- ZnMg$_{2}$CdTe$_{4}$ (Pm, monoclinic): DFT-LDA hole conductivity effective mass (directional harmonic mean) 0.330 mₑ, alloy formation enthalpy from the Pm parent compounds CdZn$_{3}$Te$_{4}$ and CdMg$_{3}$Te$_{4}$ 11.02 meV/atom
- VNbBi$_{2}$O$_{8}$ (I-4m2, tetragonal): LDA+U hole conductivity effective mass (directional harmonic mean) 0.713 mₑ, alloy formation enthalpy from the I41/amd parent compounds BiVO$_{4}$ and BiNbO$_{4}$ 2.411 meV/atom
- In$_{4}$SeS$_{3}$ (R3m, rhombohedral): r2SCAN+rVV10 hole conductivity effective mass (directional harmonic mean) 0.293 mₑ
- cubic CsPbCl3 (Pm-3m): GGA-PBEsol hole conductivity effective mass (directional harmonic mean) 0.176 mₑ
- 2H-SnS$_{2}$, ultrathin sheet, 1 monolayer: LDA (VWN) hole conductivity effective mass (directional harmonic mean) 0.443 mₑ
- NbTaAlScO$_{8}$ (P2, monoclinic): GGA-PBE hole conductivity effective mass (directional harmonic mean) 1.845 mₑ
- GaInS$_{2}$ (R3m, rhombohedral), ultrathin sheet, 2 layers thick: DFT-LDA hole conductivity effective mass (directional harmonic mean) 3.226 mₑ
- GaInHgTe$_{4}$ (I-4, tetragonal): SCAN hole conductivity effective mass (directional harmonic mean) 0.173 mₑ
- Sb$_{4}$SeS$_{3}$I$_{4}$ (Pm, monoclinic): GGA-PBEsol hole conductivity effective mass (directional harmonic mean) 0.814 mₑ
- In3Ga3Al4Sb10 (Pm): PBE+D3 (remark: doubtful: the gap is so narrow that the bands may be inverted) hole conductivity effective mass (directional harmonic mean) 0.083 mₑ
- HfCaO$_{2}$F$_{2}$ (R3m, rhombohedral): GGA-PBEsol (remark: doubtful) hole conductivity effective mass (directional harmonic mean) 5.927 mₑ
- Zn$_{3}$CdMg$_{2}$O$_{6}$ (R3, rhombohedral): PW91 (remark: doubtful) hole conductivity effective mass (directional harmonic mean) 0.658 mₑ
- TiZrHfGeO$_{8}$ (P222, orthorhombic): r2SCAN+rVV10 (remark: doubtful) hole conductivity effective mass (directional harmonic mean) 2.659 mₑ
- GaInSe$_{2}$, ultrathin sheet: PBE+rVV10L hole conductivity effective mass (directional harmonic mean) 2.703 mₑ
- YIn2AlO6 (R3): r²SCAN (remark: doubtful) hole conductivity effective mass (directional harmonic mean) 2.052 mₑ
- Na$_{6}$O$_{2}$BrCl (Fm-3m, cubic): DFT-LDA hole conductivity effective mass (directional harmonic mean) 1.419 mₑ
- Cs2LiVO4 (Cmc21): GGA-PBEsol (remark: doubtful) hole conductivity effective mass (directional harmonic mean) 4.292 mₑ
- YScTaNbO8 (P2): WC hole conductivity effective mass (directional harmonic mean) 2.194 mₑ
- ZrTiBa$_{2}$O$_{6}$ (P4/mmm, tetragonal): GGA-PBEsol (remark: doubtful) hole conductivity effective mass (directional harmonic mean) 1.233 mₑ
- RbCs$_{5}$O$_{6}$ (Imm2, orthorhombic): GGA-PBEsol hole conductivity effective mass (directional harmonic mean) 1.674 mₑ, maximum zone-centre phonon frequency ω$_{max}$ of the modelled cell 837.1 1/cm, alloy formation enthalpy from the Immm parent compounds CsO and RbO 3.227 meV/atom
- AgCrP2Se6 (C2): GGA-PBE hole conductivity effective mass (directional harmonic mean) 0.628 mₑ, maximum atom-resolved spin moment 3.098 μB
- ZnMg$_{3}$S$_{3}$Se (Pmm2, orthorhombic): TASK (remark: doubtful) hole conductivity effective mass (directional harmonic mean) 0.790 mₑ
- BaLi$_{4}$P$_{2}$ (I4$_{1}$/amd, tetragonal): vdW-DF-cx hole conductivity effective mass (directional harmonic mean) 2.975 mₑ
- Zn$_{2}$SrBaO$_{2}$S$_{2}$ (Amm2, orthorhombic): optB88-vdW hole conductivity effective mass (directional harmonic mean) 0.655 mₑ, alloy formation enthalpy from the Cmcm parent compounds SrZnOS and BaZnOS 5.973 meV/atom
- Rb$_{2}$KCsI$_{2}$Br$_{2}$ (I-4m2, tetragonal): vdW-DF (remark: doubtful) hole conductivity effective mass (directional harmonic mean) 1.116 mₑ
- W$_{3}$S$_{5}$Te (Cm, monoclinic): revPBE hole conductivity effective mass (directional harmonic mean) 0.759 mₑ
- Cs$_{4}$Sb$_{3}$AsP$_{2}$ (Cm, monoclinic): GGA-PBE hole conductivity effective mass (directional harmonic mean) 0.544 mₑ, alloy formation enthalpy from the Cm parent compounds Cs$_{4}$Sb$_{3}$P$_{3}$ and Cs$_{4}$Sb$_{3}$As$_{3}$ 16.83 meV/atom
- ZrSn3Se8 (P-3m1): LAK hole conductivity effective mass (directional harmonic mean) 0.310 mₑ
- InB$_{3}$N$_{4}$ (P-43m, cubic): GGA-PBE hole conductivity effective mass (directional harmonic mean) 1.012 mₑ
- YKF$_{4}$ (R-3m, rhombohedral): DFT-LDA (remark: doubtful) hole conductivity effective mass (directional harmonic mean) 2.136 mₑ
- ordered InTe0.25S0.25Se0.5 (Cm), 2D sheet, 2-layer stack: r2SCAN+rVV10 hole conductivity effective mass (directional harmonic mean) 2.309 mₑ
- SnZnMgO$_{4}$ (Pmc2$_{1}$, orthorhombic): GGA-PBE hole conductivity effective mass (directional harmonic mean) 2.217 mₑ